r²SCAN predicts that an O atom (bonded to 2 Ga and 1 Zn; to 2 Ga and 2 Zn without the defect; 2.86 Å from the defect) at interstitial H (charge +1; as a hydroxyl; nearest metals Zn at 2.4 Å, Ga at 2.4 Å, Ga at 2.5 Å, Zn at 2.6 Å and Ga at 2.7 Å) in amorphous gallium-zinc oxide (2:1 Ga:Zn) (remark: such values missed their lab check; a learned potential made the glass) has a quadrupole coupling C_Q of ¹⁷O of 4.61 MHz and a field-gradient asymmetry η of 0.31.
LAK on r2SCAN geometries predicts that an O atom (bonded to 4 In; to 3 In without the defect; 3.19 Å from the defect) at an O vacancy holding two H (charge 0; as two H on metals; the missing O was bonded to 3 In; nearest metals In at 1.8 Å, In at 2.3 Å, In at 2.4 Å, In at 3.1 Å and In at 3.3 Å) in amorphous indium-zinc oxide (5:1 In:Zn) (remark: such values missed their lab check; a learned potential made the glass) has a quadrupole coupling C_Q of ¹⁷O of 2.41 MHz.
LAK on r2SCAN geometries predicts that an O atom (bonded to 2 In and 2 Zn; 3.35 Å from the defect) at an O vacancy (charge +2; the missing O was bonded to 3 In and 1 Zn; nearest metals In at 2.3 Å, In at 2.3 Å, In at 2.4 Å, Zn at 2.8 Å and Zn at 3.3 Å) in amorphous In-Ga-Zn-O (In:Ga:Zn = 2:1:3) (remark: such values missed their lab check; a learned potential made the glass) has a quadrupole coupling C_Q of ¹⁷O of 2.78 MHz.
HSE06 on r2SCAN geometries predicts that an O atom (bonded to 1 In, 1 Ga and 2 Zn; 2.87 Å from the defect) at an O vacancy (charge 0; the missing O was bonded to 1 In, 1 Ga and 2 Zn; nearest metals Ga at 1.7 Å, Zn at 2.0 Å, In at 2.4 Å, Zn at 2.5 Å and Ga at 3.2 Å) in amorphous In-Ga-Zn-O (In:Ga:Zn = 3:2:1) (remark: such values missed their lab check; a learned potential made the glass) has a quadrupole coupling C_Q of ¹⁷O of -2.01 MHz.
HSE06 on r2SCAN geometries gives an O atom (of a hydroxyl; neighbours Ga at 1.86 Å (which has 5 O), Ga at 1.96 Å (6 O); H at 1.014 Å; 1.01 Å from the defect) at an O vacancy holding two H (charge +2; as one H on metal and a hydroxyl; the missing O was bonded to 1 In and 2 Ga; nearest metals Ga at 1.8 Å, Ga at 2.0 Å, In at 2.6 Å, In at 3.3 Å and In at 3.3 Å) in amorphous In-Ga oxide (In:Ga = 2:1) (remark: such values missed their lab check; a learned potential made the glass; includes a lasting rearrangement of the glass) a quadrupole coupling C_Q of ¹⁷O of 5.62 MHz and a field-gradient asymmetry η of 0.52.
LAK on r2SCAN geometries predicts that an O atom (bonded to 3 In and 1 Zn; 3.99 Å from the defect) at interstitial H (charge -1; as a hydroxyl; nearest metals Zn at 2.6 Å, Zn at 2.6 Å, In at 2.7 Å, In at 2.7 Å and Zn at 3.0 Å) in amorphous indium-zinc oxide (1:1 In:Zn) (remark: such values missed their lab check; a learned potential made the glass; it may ionize in a larger cell; metals trap two of the electrons, and in HSE06 such forms are almost never as stable as charge +1; includes a lasting rearrangement of the glass; the sign means little, as η is near 1) has a quadrupole coupling C_Q of ¹⁷O of 2.92 MHz.
r²SCAN gives an O atom (bonded to 2 In and 2 Ga at 1.93 to 2.24 Å) in amorphous indium-gallium oxide (3:1 In:Ga) (quenched sample no. 7, free of defects) (remark: such values missed their lab check; a learned potential made the glass) a quadrupole coupling C_Q of ¹⁷O of 1.96 MHz and a field-gradient asymmetry η of 0.15.
r²SCAN predicts that an O atom (bonded to 3 In and 1 Zn; 2.93 Å from the defect) at an O vacancy holding two H (charge 0; as two H on metals; the missing O was bonded to 2 In and 1 Ga; nearest metals In at 1.8 Å, Ga at 2.0 Å, In at 2.9 Å, Zn at 3.1 Å and In at 3.3 Å) in amorphous In-Ga-Zn-O (In:Ga:Zn = 3:1:1) (remark: such values missed their lab check; a learned potential made the glass; includes a lasting rearrangement of the glass) has a quadrupole coupling C_Q of ¹⁷O of -3.67 MHz and a field-gradient asymmetry η of 0.77.
HSE06 on r2SCAN geometries predicts that an O atom (bonded to 2 In and 1 Ga; 2.57 Å from the defect) at an O vacancy with one H 2.6 Å away (charge -1; as H on metal; the missing O was bonded to 2 In and 1 Zn; the metals nearest to the vacant site are In at 1.5 Å, In at 1.9 Å, Zn at 3.3 Å, Zn at 3.4 Å and Zn at 3.5 Å) in low-density amorphous InGaZnO₄ (5.53 g/cm³) (remark: such values missed their lab check; a learned potential made the glass; the structure isn't a minimum in HSE06; metals trap two of the electrons, and in HSE06 such forms are almost never as stable as charge +1) has a quadrupole coupling C_Q of ¹⁷O of 5.95 MHz.
r²SCAN gives an O atom (bonded to 1 In and 2 Ga at 1.85 to 2.24 Å) in amorphous indium-gallium oxide (1:1 In:Ga) (quenched sample no. 6, free of defects) (remark: such values missed their lab check; a learned potential made the glass) a quadrupole coupling C_Q of ¹⁷O of -4.48 MHz and a field-gradient asymmetry η of 0.71.
HSE06 on r2SCAN geometries gives an O atom (bonded to 2 Ga and 1 Zn at 1.84 to 2.02 Å) in amorphous gallium-zinc oxide (1:1 Ga:Zn) (quenched sample no. 5, free of defects) (remark: such values missed their lab check; a learned potential made the glass) a quadrupole coupling C_Q of ¹⁷O of 5.60 MHz.
HSE06 on r2SCAN geometries gives an O atom (of a hydroxyl; neighbours Ga at 1.90 Å (which has 4 O), In at 2.27 Å (6 O), In at 2.35 Å (6 O); H at 0.972 Å; 0.97 Å from the defect) at interstitial H (charge +1; as a hydroxyl; nearest metals Ga at 2.3 Å, In at 2.6 Å, Ga at 2.7 Å, In at 2.9 Å and In at 2.9 Å) in amorphous indium-gallium oxide (1:5 In:Ga) (remark: such values missed their lab check; a learned potential made the glass) a quadrupole coupling C_Q of ¹⁷O of -6.54 MHz and a field-gradient asymmetry η of 0.88.